DFT results

## BGe3N3O3 (P63/m)
r²SCAN results
magnetic moment: 0.0 μB/atom

## BrIZr (Pnma)
rev-vdW-DF2 results
magnetic moment: 0.0 μB/atom

## Zr11TiO24 (P1)
r²SCAN results
magnetic moment: 0.0 μB/atom

## O6RbTe2Y (Pnma)
r²SCAN results
magnetic moment: 0.0 μB/atom

## FeHf6Sb2 (P-62m)
r²SCAN results
magnetic moment: 0.2 μB/atom

## Al2S4Te (P42/mnm)
r2SCAN+rVV10 results
magnetic moment: 0.0 μB/atom

## NbRuOsGa (F-43m)
r²SCAN results
magnetic moment: 0.0 μB/atom

## KBa2BiO (P4/mmm)
r2SCAN+rVV10 results
magnetic moment: 0.0 μB/atom

## Ba2CaF6 (P-3m1)
r²SCAN results
magnetic moment: 0.0 μB/atom

## LiTe2 (Pa-3)
GGA-PBE results
magnetic moment: 0.0 μB/atom

## LiNaO4W (Pnma)
r²SCAN results
magnetic moment: 0.0 μB/atom

## BaLi2Na2P2 (R-3m)
r2SCAN+rVV10 results
magnetic moment: 0.0 μB/atom

## AsCuYb (P63/mmc)
r²SCAN results
magnetic moment: 0.0 μB/atom

## CoISe (Pmmn)
r2SCAN+rVV10 results
remark: the magnetic order is undecided
magnetic moment: 0.0 μB/atom

## defect chalcopyrite Hg2SnSe4 (I-4)
HSE results
magnetic moment: 0.0 μB/atom

## LiSb2 (P4/mbm)
r²SCAN results
magnetic moment: 0.0 μB/atom

## Ga2GeTi (I-4m2)
r²SCAN results
magnetic moment: 0.0 μB/atom

## CuO3Y (P63/mmc)
r²SCAN results
magnetic moment: 0.0 μB/atom

## NaPd2Tl3 (P6/mmm)
r²SCAN results
magnetic moment: 0.0 μB/atom

## BBeZr (P63/mmc)
r2SCAN+rVV10 results
magnetic moment: 0.0 μB/atom

## Br2MgSeSn (Cmcm)
r2SCAN+rVV10 results
magnetic moment: 0.0 μB/atom

## InN3Ti4 (R-3m)
r²SCAN results
remark: the magnetic order is undecided
magnetic moment: 0.0 μB/atom

## LuTaW4 (F-43m)
r²SCAN results
magnetic moment: 0.0 μB/atom

## O3SbSr (P21/c)
r²SCAN results
magnetic moment: 0.0 μB/atom